Relaxed structures from a DFT study of Sc on Al's site at the threading mixed (a+c) dislocation in AlN (P63mc)

They can include metastable forms and reference structures, such as a clean host or a free molecule. Learned potentials proposed many of the starting structures, and made any amorphous part.

The defect in the dipole's cell (Al335N336Sc, charge +1, net moment 1 μB), relaxed in r2SCAN:
672
Lattice="18.421 -18.8895 1.8583 18.7425 18.8895 -2.6399 0 0 9.9566" pbc="T T T"
N 22.889 11.659 -1.551
N 16.705 11.742 -1.475
Al 27.482 7.267 -1.387
N 19.827 11.698 -1.431
N 15.289 14.503 -1.373
Al 25.934 9.868 -1.268
N 18.456 14.419 -1.257
N 21.546 14.378 -1.289
Al 24.435 7.216 -1.069
Al 13.501 9.938 -1.142
Al 26.069 4.591 -1.009
Al 15.115 7.201 -0.994
Al 22.873 9.877 -1
Al 24.456 12.527 -1.025
N 17.289 17.148 -0.98
N 20.374 17.097 -0.986
Al 18.263 7.213 -0.88
Al 21.37 7.204 -0.904
Al 16.656 9.918 -0.941
Al 19.786 9.896 -0.893
Al 15.138 12.65 -0.935
Al 16.84 4.514 -0.792
Al 19.963 4.519 -0.76
Al 23.04 4.523 -0.826
Al 18.297 12.598 -0.801
Al 21.401 12.571 -0.829
Al 34.508 0.972 -0.654
Al 31.517 1.051 -0.665
Al 24.851 1.854 -0.65
Al 27.894 2.036 -0.744
Al 18.687 1.819 -0.569
Al 21.774 1.82 -0.587
Al 16.945 15.326 -0.612
Al 20.059 15.282 -0.586
Al 29.563 -0.51 -0.486
Al 23.589 -0.879 -0.361
Al 26.654 -0.804 -0.358
N 32.009 4.761 -0.343
Al 18.893 18.005 -0.285
Al 25.46 -3.568 -0.086
Al 9.438 0.451 -0.072
Al 33.479 3.737 -0.108
N 30.394 -4.282 0.005
N 7.097 4.414 -0.014
Al 28.65 -3.476 0.145
Al 6.547 0.776 0.051
Al 3.49 0.864 0.055
Al 27.193 -6.251 0.205
Al 13.18 -3.679 0.231
Sc 30.613 3.379 0.264
N 8.84 7.101 0.31
Al 5.432 3.536 0.386
N 29.013 4.638 0.374
N 10.378 4.269 0.485
N 27.459 7.25 0.491
N 10.412 9.919 0.472
Al 30.361 -6.136 0.565
N 8.712 -4.661 0.625
Al 8.621 3.431 0.603
N 25.9 9.883 0.617
Al 11.767 -6.362 0.703
Al 7.199 6.207 0.704
N 11.97 7.116 0.662
N 7.168 -7.269 0.787
N 24.425 7.209 0.817
N 13.524 9.945 0.775
N 32.618 -1.596 0.896
N 26.082 4.553 0.869
Al 29.045 6.402 0.909
N 15.131 7.191 0.919
N 22.853 9.888 0.892
N 24.408 12.562 0.862
Al 10.256 -9.004 0.973
Al 10.268 -3.868 0.989
N 13.684 4.41 0.97
Al 10.366 6.122 1.05
N 18.275 7.207 1.023
N 21.373 7.2 0.991
Al 27.477 9.016 1.045
N 16.666 9.924 0.967
N 19.78 9.905 1.007
N 15.154 12.671 0.973
Al 32.213 -3.43 1.097
N 27.953 1.952 1.139
N 16.862 4.494 1.116
N 19.984 4.505 1.14
N 23.059 4.507 1.066
N 18.283 12.62 1.102
N 21.369 12.597 1.068
Al 8.741 -6.407 1.197
N 5.812 -4.573 1.159
N 34.498 1.017 1.248
N 31.423 1.337 1.234
N 24.884 1.823 1.249
Al 11.941 8.969 1.207
N 12.504 1.61 1.332
N 15.613 1.762 1.319
N 18.712 1.8 1.333
N 21.802 1.802 1.314
Al 25.994 6.349 1.326
N 20.007 15.319 1.315
N 16.902 15.357 1.293
N 29.554 -0.569 1.382
Al 27.66 3.752 1.443
Al 13.561 6.256 1.425
Al 24.411 8.988 1.375
Al 13.521 11.777 1.371
N 7.787 -1.967 1.494
N 20.535 -0.907 1.545
N 23.615 -0.899 1.538
N 26.674 -0.835 1.537
Al 12.166 3.437 1.546
Al 15.08 9.019 1.466
Al 22.907 11.654 1.537
N 4.714 -1.836 1.597
N 11.321 -1.331 1.632
N 14.358 -0.995 1.637
N 17.448 -0.918 1.575
Al 34.254 -0.818 1.595
Al 16.719 6.313 1.603
Al 19.844 6.311 1.642
Al 22.934 6.308 1.556
Al 18.224 9.011 1.585
Al 21.334 8.991 1.557
Al 16.693 11.722 1.595
Al 19.826 11.687 1.648
N 18.84 18.048 1.613
N 22.325 -14.388 1.707
N 19.218 -14.338 1.716
Al 7.375 -3.747 1.721
N 22.356 -3.618 1.749
Al 15.328 3.581 1.723
Al 24.626 3.636 1.663
Al 15.262 14.449 1.689
N 19.254 -3.612 1.761
N 25.488 -3.592 1.822
Al 31.316 -0.557 1.79
N 9.412 0.482 1.791
Al 18.458 3.613 1.784
Al 21.557 3.612 1.766
N 33.369 3.757 1.766
Al 18.436 14.39 1.817
Al 21.534 14.356 1.794
Al 18.838 -17.986 1.934
N 16.196 -14.263 1.855
N 20.936 -11.685 1.869
N 24.083 -11.735 1.934
N 22.555 -9.018 1.94
N 20.948 -6.315 1.883
N 24.074 -6.32 1.929
N 16.181 -3.632 1.866
N 6.554 0.817 1.94
Al 26.472 0.995 1.908
Al 29.536 1.289 1.931
N 17.843 -11.638 1.961
N 19.437 -8.988 1.957
N 17.851 -6.303 1.961
Al 4.383 -3.644 1.973
N 28.668 -3.482 2.042
Al 14.132 0.834 2.013
N 3.504 0.895 1.953
Al 17.204 0.898 1.998
Al 20.289 0.907 1.987
Al 23.378 0.918 1.958
Al 33.058 1.971 2.024
N 16.352 -8.967 2.122
N 25.7 -9.027 2.068
N 27.223 -6.263 2.116
N 13.155 -3.756 2.098
Al 17.274 17.113 2.095
Al 20.352 17.069 2.09
Al 20.739 -15.298 2.207
N 14.781 -11.578 2.221
N 14.783 -6.336 2.181
Al 19.025 -1.801 2.217
Al 22.108 -1.801 2.199
Al 25.195 -1.766 2.219
Al 28.277 -1.655 2.233
Al 11.172 0.522 2.177
Al 17.687 -15.259 2.281
Al 15.953 -1.822 2.286
Al 9.485 -1.49 2.333
Al 6.336 -1.019 2.274
Al 3.232 -0.927 2.327
N 5.449 3.572 2.293
N 30.291 3.768 2.319
Al 19.379 -12.578 2.442
Al 22.477 -12.617 2.423
N 13.271 -8.962 2.441
Al 20.822 -4.506 2.386
Al 23.941 -4.5 2.417
Al 12.902 -1.966 2.394
Al 20.988 -9.901 2.511
Al 19.411 -7.196 2.526
Al 22.512 -7.211 2.503
N 30.41 -6.133 2.488
Al 17.747 -4.502 2.456
N 8.633 3.435 2.493
Al 16.323 -12.52 2.617
Al 17.906 -9.871 2.611
Al 24.109 -9.931 2.562
Al 25.651 -7.199 2.615
N 11.716 -6.336 2.582
Al 27.116 -4.423 2.574
Al 8.189 1.591 2.648
N 7.226 6.226 2.614
N 11.731 -11.586 2.66
Al 16.351 -7.192 2.689
Al 14.722 -4.546 2.652
Al 5.106 1.742 2.652
Al 2.024 1.8 2.651
Al 31.907 4.628 2.685
Al 27.25 -9.948 2.761
N 10.141 -3.657 2.761
N 28.967 6.347 2.793
Al 14.849 -9.835 2.867
N 10.206 -8.988 2.853
Al 28.802 -7.124 2.879
N 27.428 8.982 2.928
Al 13.31 -12.453 3.021
Al 13.298 -7.196 3.005
N 32.165 -3.431 2.979
Al 7.1 4.374 3.049
N 10.421 6.125 2.972
N 8.686 -6.358 3.076
Al 11.702 -4.546 3.096
Al 30.431 -4.307 3.091
N 11.976 8.96 3.124
N 25.935 6.313 3.212
Al 11.792 -9.839 3.257
N 27.534 3.677 3.31
N 13.588 6.242 3.335
N 24.373 8.969 3.264
N 13.546 11.789 3.288
Al 10.263 -7.239 3.445
N 12.147 3.449 3.438
Al 8.81 7.087 3.371
N 15.097 9.018 3.376
N 22.89 11.658 3.427
N 34.206 -0.771 3.489
Al 29.087 4.63 3.524
N 16.715 6.3 3.509
N 19.821 6.294 3.542
N 22.895 6.282 3.451
N 18.222 9.011 3.488
N 21.315 8.983 3.453
Al 10.384 9.909 3.534
N 16.705 11.742 3.503
N 19.827 11.699 3.547
N 7.275 -3.663 3.587
N 15.307 3.561 3.63
N 24.56 3.592 3.555
Al 10.425 4.296 3.571
Al 27.487 7.244 3.581
N 15.29 14.504 3.604
Al 8.831 -4.62 3.742
N 31.281 -0.54 3.657
N 18.425 3.588 3.688
N 21.511 3.579 3.665
Al 11.951 7.123 3.722
Al 25.937 9.861 3.709
N 18.454 14.422 3.722
N 21.546 14.378 3.689
N 18.845 -17.952 3.835
N 26.446 0.956 3.812
N 29.555 1.362 3.809
Al 13.501 9.937 3.836
Al 7.218 -7.253 3.885
N 4.315 -3.6 3.865
N 14.105 0.8 3.909
N 17.17 0.864 3.897
N 20.25 0.873 3.888
N 23.338 0.88 3.86
N 33.011 2.031 3.9
Al 24.436 7.214 3.909
Al 32.63 -1.673 3.982
Al 13.66 4.451 4.031
Al 26.063 4.588 3.961
Al 15.115 7.201 3.984
Al 16.656 9.918 4.037
Al 22.874 9.876 3.978
Al 24.457 12.525 3.953
Al 15.139 12.65 4.041
N 20.373 17.098 3.993
N 17.284 17.157 4
N 20.742 -15.271 4.11
N 18.986 -1.835 4.116
N 22.074 -1.834 4.1
N 25.17 -1.801 4.12
N 28.255 -1.681 4.124
N 11.153 0.554 4.053
Al 18.263 7.214 4.098
Al 21.369 7.204 4.074
Al 19.786 9.896 4.085
Al 21.402 12.571 4.15
N 17.656 -15.231 4.179
N 15.912 -1.862 4.182
N 9.427 -1.384 4.236
N 6.275 -0.965 4.177
N 3.173 -0.881 4.227
Al 27.894 2.041 4.246
Al 16.84 4.514 4.187
Al 19.962 4.519 4.218
Al 23.038 4.522 4.151
Al 18.297 12.6 4.177
N 19.369 -12.562 4.339
N 22.486 -12.594 4.326
Al 5.827 -4.596 4.256
N 20.795 -4.528 4.287
N 23.93 -4.519 4.325
N 12.883 -2.021 4.273
Al 34.484 0.973 4.331
Al 31.409 1.231 4.325
Al 24.849 1.854 4.328
N 20.98 -9.894 4.411
N 19.386 -7.207 4.422
N 22.505 -7.218 4.407
N 17.705 -4.532 4.35
Al 12.505 1.675 4.402
Al 15.595 1.792 4.394
Al 18.686 1.819 4.409
Al 21.773 1.82 4.391
Al 16.943 15.331 4.366
Al 20.059 15.283 4.392
N 16.293 -12.517 4.507
N 17.879 -9.871 4.504
N 24.12 -9.924 4.47
N 25.664 -7.207 4.528
N 14.661 -4.583 4.536
N 27.124 -4.446 4.49
Al 29.563 -0.484 4.482
N 8.136 1.654 4.539
Al 17.371 -17.043 4.564
N 16.306 -7.211 4.578
Al 7.735 -2.041 4.593
Al 20.51 -0.89 4.622
Al 23.59 -0.88 4.617
Al 26.655 -0.805 4.619
N 1.972 1.842 4.55
N 5.061 1.788 4.551
N 31.79 4.62 4.599
N 27.278 -9.955 4.678
Al 4.686 -1.869 4.675
Al 11.291 -1.21 4.727
Al 14.343 -0.953 4.713
Al 17.429 -0.895 4.652
Al 18.892 18.007 4.693
Al 19.241 -14.372 4.801
Al 22.343 -14.417 4.782
N 14.802 -9.856 4.756
N 28.837 -7.135 4.798
Al 19.238 -3.596 4.84
Al 22.332 -3.602 4.822
Al 33.381 3.71 4.829
N 13.244 -12.481 4.9
Al 20.947 -11.698 4.947
N 13.24 -7.229 4.889
Al 25.46 -3.568 4.893
Al 9.438 0.451 4.906
Al 16.203 -14.31 4.966
Al 17.868 -11.658 5.045
Al 24.077 -11.748 5.002
Al 19.444 -8.988 5.038
Al 22.548 -9.017 5.014
Al 17.854 -6.293 5.046
Al 20.937 -6.305 4.96
Al 24.053 -6.308 5.002
N 11.618 -4.628 4.965
N 30.397 -4.283 4.986
Al 16.178 -3.606 4.951
Al 6.546 0.776 5.029
Al 3.487 0.865 5.033
N 7.094 4.414 4.964
N 11.739 -9.868 5.139
Al 25.679 -9.028 5.135
Al 28.651 -3.472 5.122
Al 16.373 -8.972 5.213
Al 27.194 -6.251 5.184
Al 13.18 -3.68 5.21
Al 14.825 -11.622 5.325
N 10.203 -7.273 5.325
Al 14.803 -6.316 5.276
N 8.839 7.101 5.289
Al 5.428 3.537 5.363
N 29.018 4.619 5.389
Al 13.313 -8.975 5.534
Al 30.361 -6.138 5.544
N 10.376 4.269 5.463
N 27.443 7.248 5.458
N 10.411 9.919 5.45
N 8.712 -4.663 5.603
Al 8.62 3.432 5.581
N 11.969 7.116 5.64
N 25.898 9.883 5.593
Al 11.767 -6.365 5.682
Al 7.197 6.206 5.682
Al 11.785 -11.604 5.764
N 7.17 -7.274 5.766
Al 30.579 3.815 5.818
N 26.061 4.561 5.842
N 24.42 7.212 5.796
N 13.523 9.943 5.753
N 24.408 12.562 5.84
N 32.621 -1.594 5.887
N 13.684 4.41 5.948
Al 29.024 6.413 5.875
N 15.131 7.191 5.897
N 16.666 9.921 5.944
N 22.851 9.889 5.87
N 15.157 12.663 5.95
Al 10.256 -9.009 5.954
Al 10.268 -3.87 5.968
N 23.053 4.508 6.045
Al 10.366 6.122 6.028
N 18.274 7.207 6.001
N 21.37 7.201 5.969
Al 27.472 9.014 6.021
N 19.78 9.905 5.985
N 21.369 12.597 6.046
N 5.812 -4.574 6.137
Al 32.212 -3.434 6.069
N 27.953 1.956 6.14
N 16.862 4.494 6.095
N 19.982 4.505 6.119
N 18.283 12.619 6.08
Al 8.741 -6.409 6.175
N 34.473 1.037 6.24
N 31.391 1.433 6.22
N 24.882 1.826 6.228
Al 11.941 8.969 6.185
N 12.504 1.609 6.31
N 15.613 1.761 6.298
N 18.711 1.8 6.311
N 21.801 1.802 6.292
Al 25.985 6.355 6.307
Al 13.521 11.775 6.349
N 20.007 15.319 6.293
N 16.901 15.355 6.271
N 29.542 -0.516 6.357
Al 27.617 3.749 6.403
Al 13.56 6.255 6.403
Al 15.08 9.018 6.444
Al 24.408 8.99 6.354
N 17.311 -17.002 6.462
N 7.788 -1.968 6.472
N 20.534 -0.908 6.523
N 23.615 -0.899 6.516
N 26.67 -0.837 6.511
Al 12.166 3.437 6.524
Al 22.93 6.309 6.534
Al 21.333 8.991 6.535
Al 22.907 11.655 6.516
N 4.714 -1.836 6.575
N 11.321 -1.332 6.61
N 14.357 -0.996 6.615
N 17.447 -0.919 6.553
Al 34.252 -0.804 6.58
Al 24.616 3.637 6.643
Al 16.719 6.312 6.582
Al 19.843 6.311 6.62
Al 18.224 9.01 6.563
Al 16.695 11.718 6.573
Al 19.826 11.686 6.626
N 18.84 18.048 6.591
N 22.318 -14.388 6.686
N 19.196 -14.341 6.696
Al 7.375 -3.748 6.699
N 19.253 -3.614 6.74
N 22.355 -3.618 6.727
Al 31.309 -0.537 6.72
Al 15.327 3.581 6.702
Al 21.553 3.612 6.744
N 33.367 3.808 6.716
Al 15.268 14.435 6.667
N 16.135 -14.273 6.847
N 20.93 -11.687 6.847
N 16.18 -3.634 6.844
N 25.488 -3.592 6.801
N 9.412 0.482 6.769
Al 18.456 3.613 6.762
Al 18.437 14.388 6.794
Al 21.535 14.355 6.772
Al 18.831 -17.984 6.914
N 24.081 -11.736 6.912
N 17.83 -11.645 6.937
N 19.432 -8.991 6.935
N 22.553 -9.019 6.918
N 17.848 -6.308 6.94
N 20.946 -6.317 6.861
N 24.073 -6.321 6.908
N 6.554 0.816 6.918
N 3.503 0.894 6.931
Al 23.378 0.917 6.935
Al 26.471 0.99 6.88
Al 29.567 1.348 6.937
N 25.699 -9.026 7.046
Al 4.384 -3.645 6.951
N 28.672 -3.47 7.017
Al 14.132 0.833 6.991
Al 17.203 0.897 6.976
Al 20.289 0.906 6.965
Al 33.034 2.029 7.005
N 16.342 -8.98 7.102
N 27.224 -6.26 7.094
N 13.155 -3.758 7.077
Al 17.276 17.109 7.074
Al 20.353 17.068 7.069
Al 20.727 -15.297 7.184
N 14.757 -11.617 7.207
N 14.781 -6.339 7.159
Al 19.024 -1.802 7.195
Al 22.107 -1.801 7.177
Al 25.195 -1.767 7.197
Al 28.281 -1.637 7.201
Al 11.172 0.522 7.156
Al 17.653 -15.259 7.259
Al 15.953 -1.823 7.264
Al 9.485 -1.49 7.311
Al 6.336 -1.019 7.252
Al 3.232 -0.927 7.305
N 5.45 3.571 7.27
Al 19.371 -12.579 7.42
Al 22.474 -12.617 7.401
N 13.266 -8.97 7.417
Al 17.746 -4.504 7.434
Al 20.822 -4.507 7.364
Al 23.942 -4.5 7.395
Al 12.902 -1.967 7.372
Al 20.986 -9.902 7.489
Al 24.108 -9.931 7.54
Al 19.41 -7.198 7.504
Al 22.512 -7.212 7.481
N 30.41 -6.136 7.466
N 8.633 3.434 7.47
Al 16.315 -12.532 7.603
N 11.718 -11.592 7.636
Al 17.902 -9.876 7.589
Al 25.652 -7.197 7.593
N 11.715 -6.339 7.56
Al 14.722 -4.548 7.63
Al 27.119 -4.417 7.55
Al 8.189 1.591 7.626
Al 5.106 1.742 7.629
Al 2.023 1.8 7.628
N 30.451 3.764 7.626
N 7.226 6.225 7.592
Al 27.249 -9.948 7.739
Al 16.348 -7.199 7.667
N 10.141 -3.658 7.739
Al 14.838 -9.853 7.844
N 10.206 -8.992 7.834
Al 32.02 4.694 7.79
N 28.955 6.414 7.752
Al 28.802 -7.124 7.858
N 27.422 8.996 7.905
Al 13.278 -12.502 7.968
Al 13.298 -7.202 7.982
N 32.174 -3.454 7.951
Al 7.1 4.374 8.026
N 10.421 6.125 7.95
N 8.686 -6.36 8.054
Al 11.702 -4.548 8.074
Al 30.433 -4.31 8.068
N 11.976 8.96 8.102
Al 11.792 -9.844 8.239
N 25.94 6.318 8.195
N 24.372 8.971 8.243
N 27.547 3.694 8.278
N 13.588 6.242 8.314
Al 8.81 7.087 8.349
N 13.545 11.79 8.266
Al 10.262 -7.24 8.424
N 12.147 3.449 8.416
Al 29.066 4.713 8.429
N 22.896 6.282 8.429
N 15.096 9.019 8.355
N 21.314 8.983 8.431
N 34.204 -0.773 8.471
N 24.567 3.595 8.535
Al 10.426 4.296 8.549
N 16.716 6.3 8.487
N 19.821 6.294 8.52
N 18.222 9.011 8.467
Al 10.384 9.909 8.512
N 7.275 -3.664 8.565
N 31.271 -0.619 8.585
N 15.307 3.561 8.608
N 21.513 3.58 8.644
Al 8.831 -4.621 8.72
N 18.426 3.588 8.666
Al 11.952 7.123 8.7
N 18.841 -17.951 8.815
N 4.315 -3.6 8.843
N 23.34 0.881 8.837
N 26.449 0.957 8.782
Al 7.217 -7.253 8.863
Al 32.638 -1.723 8.935
N 14.105 0.8 8.887
N 17.17 0.865 8.875
N 20.251 0.873 8.866
N 29.609 1.362 8.858
N 33.015 2.044 8.898
N 11.153 0.554 9.031
Al 13.661 4.451 9.009
N 20.743 -15.271 9.086
N 18.986 -1.834 9.094
N 22.074 -1.833 9.078
N 25.169 -1.799 9.1
N 28.246 -1.681 9.094
N 17.661 -15.228 9.153
Al 5.827 -4.596 9.235
N 15.913 -1.861 9.16
N 9.428 -1.385 9.214
N 6.276 -0.965 9.155
N 3.174 -0.881 9.205
N 19.371 -12.56 9.316
N 22.486 -12.594 9.304
N 17.707 -4.53 9.328
N 20.795 -4.527 9.265
N 23.93 -4.519 9.303
N 12.883 -2.02 9.251
N 20.982 -9.893 9.389
N 24.12 -9.924 9.448
N 19.387 -7.205 9.4
N 22.506 -7.217 9.385
Al 12.505 1.675 9.38
Al 15.595 1.792 9.372
Al 17.366 -17.038 9.538
N 16.301 -12.503 9.488
N 17.883 -9.866 9.481
N 25.664 -7.207 9.506
N 14.662 -4.581 9.514
N 27.124 -4.446 9.467
N 8.137 1.654 9.517
N 1.977 1.842 9.528
N 5.063 1.788 9.529
N 16.308 -7.206 9.555
Al 7.736 -2.042 9.571
Al 17.429 -0.894 9.63
Al 20.51 -0.89 9.6
N 27.279 -9.955 9.656
N 14.807 -9.841 9.727
Al 4.686 -1.869 9.653
Al 11.292 -1.21 9.705
Al 14.344 -0.952 9.691
Al 19.247 -14.37 9.777
Al 22.345 -14.417 9.759
N 13.251 -12.459 9.843
N 28.837 -7.135 9.777
Al 19.239 -3.595 9.818
Al 22.332 -3.601 9.801
Al 16.219 -14.299 9.926
Al 20.949 -11.697 9.925
N 13.242 -7.223 9.866
Al 20.939 -6.303 9.938
N 11.619 -4.626 9.943
Al 16.179 -3.605 9.929
Al 17.875 -11.652 10.026
Al 24.078 -11.748 9.981
Al 19.447 -8.986 10.016
Al 22.549 -9.017 9.992
Al 17.856 -6.29 10.023
Al 24.054 -6.308 9.98
N 11.744 -9.857 10.119
Al 25.679 -9.028 10.113
Al 16.378 -8.965 10.189
Al 14.83 -11.602 10.293
N 10.203 -7.268 10.303
Al 14.805 -6.312 10.253
Al 13.318 -8.967 10.514
Al 11.798 -11.592 10.739
N 17.323 -16.997 11.436
